First-principles data

Compound, Case, Method, Result
isolated neutral Ca–In atom pair, "lowest state found, a positive value means In is the positive end of the dipole", scalar-relativistic r²SCAN, dipole moment (1.2 Å apart) -5.30 D; dipole moment (1.3 Å apart) -7.59 D; dipole moment (1.4 Å apart) -7.73 D; dipole moment (1.5 Å apart) -2.18 D; dipole moment (1.6 Å apart) -2.17 D; dipole moment (1.8 Å apart) -2.07 D
gaseous TaF4(OtBu), name: (tert-butoxo)tetrafluorotantalum, ωB97M-V without VV10//ωB97X-D3(BJ), dipole moment 4.65 D
gaseous SiF(OH)2, name: fluorodihydroxosilicon, ωB97M-V without VV10//ωB97X-D3(BJ), dipole moment 2.54 D
gaseous Ru(tmeda)(acac)2, "from the crystal with space group P-1, 2 formula units per primitive cell", rev-vdW-DF2, dipole moment 4.07 D; mean Ru-O bond length 2.028 Å; mean Ru-N bond length 2.161 Å
gaseous ClO2F, name: fluorodioxochlorine, ωB97M-V without VV10//ωB97X-D3(BJ), dipole moment 1.79 D
gaseous W(OSiH2OSiH2F)F5, -, ωB97X-D3(BJ), dipole moment 2.33 D
gaseous Ti(OMe)4(PMe3), -, PBE0-D3(BJ), dipole moment 2.27 D; HOMO energy -6.51 eV; computed HOMO-LUMO gap 5.90 eV; zero-point energy 736.0 kJ/mol; standard entropy at 298 K 670 J/(mol K); harmonic wavenumber of the strongest infrared band 1143 cm-1
gaseous BBr3(NCMe), name: (acetonitrile)tribromoboron, ωB97M-V without VV10//ωB97X-D3(BJ), dipole moment 9.51 D
gaseous NH, name: imidogen, ωB97M-V without VV10//ωB97X-D3(BJ), dipole moment 1.54 D
gaseous SiH(SH), name: hydrido(sulfanyl)silicon, ωB97M-V without VV10//ωB97X-D3(BJ), dipole moment 0.66 D
gaseous SiEt(NMe2)3, name: tris(dimethylamino)(ethyl)silane, ωB97M-V without VV10//ωB97X-D3(BJ), dipole moment 0.40 D
gaseous GeH(NMe2)3, -, PBE0-D3(BJ), dipole moment 0.42 D; HOMO energy -5.76 eV; computed HOMO-LUMO gap 5.52 eV; zero-point energy 668.6 kJ/mol; standard entropy at 298 K 506 J/(mol K); harmonic wavenumber of the strongest infrared band 2962 cm-1
gaseous RuOF4, -, PBE0-D3(BJ), dipole moment 2.13 D; HOMO energy -9.73 eV; computed HOMO-LUMO gap 4.21 eV; zero-point energy 35.1 kJ/mol; standard entropy at 298 K 332 J/(mol K)
gaseous ZrF4(OH2), -, PBE0-D3(BJ), dipole moment 4.56 D; HOMO energy -11.03 eV; computed HOMO-LUMO gap 9.98 eV; zero-point energy 86.8 kJ/mol; standard entropy at 298 K 394 J/(mol K); harmonic wavenumber of the strongest infrared band 665 cm-1
gaseous Mo((CH3)3CNH)((CH3)3CN)(N(CH3)2)2(NH2), -, ωB97X-D3(BJ), dipole moment 2.23 D
isolated neutral Ne–Cl atom pair, "lowest state found, a positive value means Cl is the positive end of the dipole", scalar-relativistic r²SCAN, dipole moment (0.4 Å apart) 0.17 D; dipole moment (0.45 Å apart) -0.34 D; dipole moment (0.5 Å apart) -0.30 D; dipole moment (0.6 Å apart) -1.15 D; dipole moment (0.7 Å apart) -1.83 D; dipole moment (0.8 Å apart) -1.97 D